Simulation summary

crystal & symmetry & theory & formation energy [eV/atom] \\
\hline
LiK2SbS3 & Cc, #9 & PBE & -1.0 \\